180° polarization domain wall on the (010) plane of orthorhombic Hf0.5Zr0.5O2 (space group No. 29, Pca2_1), with the tetragonal pattern reversed and the polar layers shifted by half a cell, cations ordered in planes that alternate along c, at -3% biaxial strain across the polar axis by GGA-PBEsol (remark: not checked against measurements) -> polarisation change across the wall, with oxygen remaining in its cation tetrahedron 127.9 μC/cm2
the 180° domain wall on (010) in polar orthorhombic (Pca21) ZrO2, with the tetragonal pattern reversed and the polar layers in register, which is locally Pbca, strained across the polar axis by 0% along a and -1.5% along b by GGA-PBEsol (remark: not checked against measurements) -> change in polarisation across the wall, with O crossing the cation plane 130.5 μC/cm2
the 180° domain wall on (11-20) in wurtzite CuI, the armchair inversion boundary, at -3% biaxial strain across the polar axis by r²SCAN (remark: not checked against measurements) -> ΔP between the adjacent domains 57.2 μC/cm2